OH-terminated α-cristobalite SiO2(101), 4.9 single SiOH/nm², reaction O-H* + V(NEtMe)4 → O-V(NEtMe)3* + HNEtMe (first ligand exchange), surface cell area 1.63 nm²; HSE06-D3(BJ)//r²SCAN+rVV10 (remark: not checked against measurements; other bonds change too); energy change on going from the separated reactants to the separated products: -1.35 eV; product-complex energy relative to the separated reactants (products adsorbed, not yet desorbed): -1.86 eV; energy of desorption of the gaseous product: 0.50 eV
porous low-k organosilicate glass (SiCOH) with two methyl groups per three Si atoms (simulated as Si27C18O45H54), reaction Si-O + CH3OH → Si-OCH3 + H-O of one molecule with one Si-O bond, lowest among the bonds of this kind examined; rev-vdW-DF2 on r²SCAN+rVV10 geometries (remark: the same calculation in r2SCAN+rVV10 missed its lab check on reaction energies; the glass is a bond-switching model); overall reaction energy from the free gas molecule and guest-free glass to the product (negative if downhill): -0.45 eV
hydroxylated (-111) surface of monoclinic HfO2, bearing 2.3 terminal and 2.3 bridging OH groups per square nanometre, reaction O-H* + Cu(hfac)2 → O-Cu(hfac)* + Hhfac (first ligand exchange), surface cell area 1.31 nm²; rev-vdW-DF2//r²SCAN+rVV10 (remark: not checked against measurements); energy change on going from the separated reactants to the separated products: -0.08 eV; E_rxn at the most stable site found (separated products vs. separated reactants): -0.13 eV; product-complex energy relative to the separated reactants (products adsorbed, not yet desorbed): -0.96 eV; energy of desorption of the gaseous product: 0.88 eV
(110) surface of silicon with every outermost atom terminated by a single hydrogen atom, etch step (*Si)(*SiH)SiI2 → the surface without it + SiI2(g) (SiI2 leaving; once the site has reacted with 1 HI), 1.25 nm² supercell; RPBE//r²SCAN+rVV10 (remark: not checked against measurements); reaction energy, products adsorbed (before desorption): -0.29 eV
reaction Mo(Cp)* → Mo(cyclo[CCHCHCHCH])* + H* on Si-terminated Mo5Si3(110); optB88-vdW//rev-vdW-DF2 (remark: this method puts whole depositions too far uphill); reaction energy for separately adsorbed reactants and products: 0.66 eV
SiH2I2* → SiHI2* + H* on tetragonal MoSi2(112), Si-terminated, 4.0 N(CH3)2 nm⁻² precoverage, 1.24 nm² surface supercell; rev-vdW-DF2 (remark: not checked against measurements; the surface itself rearranges); reaction energy for separately adsorbed reactants and products: -0.07 eV
otherwise clean Si0.5Ge0.5(001)-2×1, strained to the lattice of Si (−2.0%), reaction Al(CH3)2* → AlCH3* + CH3* (decomposition of an adsorbed fragment; the group's CH3 moves to a surface Si atom that is three or more bonds from its site, and its Al atom bonds to a surface Si atom that is two bonds from its site) at the two atoms of one dimer (Si-Al(CH3)2 and Si-CH3), 2.36 nm² cell; HSE06-D3(BJ)//r²SCAN+rVV10 (remark: not checked against measurements; a state with two lone dangling bonds may have a lower, spin-polarized form; one random arrangement of the alloy; the initial surface has a lower form; the surface rearranged as it relaxed); reaction energy, E(products) − E(reactants): -0.99 eV
uncovered monoclinic ZrO2 (-111), etch step *ZrCl + *O + HCl(g) → *ZrCl-Cl + *O-H, where Cl is shared with Zr (HCl splitting its H-Cl bond; once the site has reacted with 1 HCl), surface unit cell of 1.33 nm²; HSE06-D3(BJ)//r²SCAN+rVV10 (remark: not checked against measurements); ΔE from the separated reactants to the product: -0.87 eV
AlH(CH3)2* → AlH(CH3)* + CH3* over RhAl(110) terminated by Al and Rh, CH2CHCH2 precoverage 3.0 nm⁻², 1.01 nm² surface supercell; rev-vdW-DF2 (remark: this method puts whole depositions too far uphill); reaction energy for separately adsorbed reactants and products: 0.11 eV
the reaction CHCHCHCCH* → CHCHCH* + CHC* on Al-terminated NiAl(100); optB88-vdW//rev-vdW-DF2 (remark: not checked against measurements); reaction energy for separately adsorbed reactants and products: -0.16 eV
hydrogenated amorphous silicon-carbon alloy (a-SiC:H) with 42 at.% H (model composition Si40C44H60), reaction Si-H + CH3OH → Si-OCH3 + H2 of one molecule with one Si-H bond, at one 1.49 Å Si–H bond selected for a low transition-state energy, attacked Si coordinated by 1 H and 3 C, leaving H by 1 Si; r²SCAN+rVV10 (remark: this method missed its lab check on reaction energies; the glass is a bond-switching model); reaction energy (relative to the gas-phase molecule and pristine glass, by-product in the gas phase, negative if exothermic): -0.96 eV
TiO2(110) (rutile, chlorinated, terminal Cl: 2.6 nm⁻², bridging Cl: 2.6 nm⁻²), etch step *TiCl2 + *O + HF(g) + HF(g) → *TiCl2-F + *O-H + HF(g), where F is shared with Ti (HF splitting its H-F bond over TiCl2 and O, with a second HF as the proton's relay), site with one Ti having initial d(Ti–O) = 1.83, 1.84, 1.96, 2.01 Å and d(Ti–Cl) = 2.47, 2.50 Å, cell area 1.15 nm²; r²SCAN+rVV10 (remark: not checked against measurements; includes the strain of a crowded layer; other bonds change too; sensitive to the slab's thickness; the product isn't quite the equation's); energy change of reaction, separated reactants to products after desorption: -0.64 eV; final-state energy before desorption, relative to the separated reactants: -1.74 eV; ΔE_des of the gaseous product: 1.10 eV
AlH2(N(CH3)2)* → AlH(N(CH3)2)* + H* on Al-terminated Ni2Al3(10-11); r²SCAN+rVV10//rev-vdW-DF2 (remark: this method puts whole depositions too far uphill); reaction energy for separately adsorbed reactants and products: 0.04 eV
decomposition of Zr(C2H5)Cl3* to ZrCl3* + C2H5* on D0₂₃-structured (I4/mmm) ZrAl3(110) with Al termination; r²SCAN+rVV10//rev-vdW-DF2 (remark: this method puts whole depositions too far uphill); reaction energy for separately adsorbed reactants and products: 0.56 eV
cyclo[C(CH3)(SiCl3)CHCHCHCH]* → (MeCp)* + SiCl3* on the Si-terminated ZrSi2(021) surface (axes c < a < b); RPBE//rev-vdW-DF2 (remark: not checked against measurements); reaction energy for separately adsorbed reactants and products: -0.90 eV
HCHO* → HCO* + H* on Ru(0001) precovered with 5.9 C2H5/nm², 1.02 nm² surface supercell; optB88-vdW//rev-vdW-DF2 (remark: not checked against measurements; the layer rearranges into a higher form than its reference, and a lower one may exist; an adsorbed state may be short-lived); reaction energy for separately adsorbed reactants and products: -0.25 eV
the reaction CH2C(O)O* → CHC(O)O* + H* on Ir(100); RPBE//rev-vdW-DF2 (remark: not checked against measurements); reaction energy for separately adsorbed reactants and products: -0.34 eV
the reaction HN(CH3)2* → N(CH3)2* + H* on Al-terminated γ-TiAl(110) precovered with 8.8 C per nm², 1.37 nm² cell; r²SCAN+rVV10//rev-vdW-DF2 (remark: not checked against measurements; the surface itself rearranges; the layer rearranges into a lower form than its reference; an adsorbed state may be short-lived; the layer has a lower arrangement that the search missed; may include a further rebuilding of the surface; the layer is metastable; the slab's lower magnetic state isn't used); reaction energy for separately adsorbed reactants and products: -0.99 eV
CH3C(O)CHCHCHCH(a) → CH2C(O)CHCHCHCH(a) + H(a) on the Pt(111) facet; optB88-vdW//rev-vdW-DF2 (remark: not checked against measurements); reaction energy for separately adsorbed reactants and products: 0.01 eV
the reaction OH* → H* + O* on Co/Si-terminated CoSi2(110); rev-vdW-DF2 (remark: not checked against measurements); reaction energy for separately adsorbed reactants and products: -0.55 eV
the reaction [CH3][N]1[SiH]2[N]([CH3])[C]12[CH3]* → cyclo[C(CH3)(NCH3)N(CH3)SiH]* on Ni(111); optB88-vdW//rev-vdW-DF2 (remark: not checked against measurements); reaction energy for separately adsorbed reactants and products: 1.09 eV
amorphous SiBCN with 8 at.% H (Si28B24N54C8H10 model), reaction B-N + CH3OH → B-OCH3 + H-N of one molecule with one B-N bond, one site picked for a low TS, d(B–N) = 1.45 Å, CN(attacked B) = 3 N, CN(leaving N) = 1 H + 2 B, angles to the bond at N = 104°, 118°; PBE0-D3(BJ) on r²SCAN+rVV10 geometries (remark: the same calculation in r2SCAN+rVV10 missed its lab check on reaction energies; the glass is a bond-switching model; this glass's gap and easiest reactions may be those of defects; the attacked bond doesn't fully break); overall reaction energy from the free gas molecule and guest-free glass to the product (negative if downhill): -2.35 eV
dissociation of adsorbed Ta(CH3O)5(NH2) to adsorbed Ta(CH3O)5 and NH2 on N-terminated ε-TaN(10-11); r²SCAN+rVV10//rev-vdW-DF2 (remark: this method puts whole depositions too far uphill); reaction energy for separately adsorbed reactants and products: -2.04 eV
surface reaction AlH(CH3)2Cl_ads → AlH(CH3)2_ads + Cl_ads on RuAl(110), Al/Ru termination; r²SCAN+rVV10//rev-vdW-DF2 (remark: this method puts whole depositions too far uphill; the slab's lower magnetic state isn't used); reaction energy for separately adsorbed reactants and products: -0.52 eV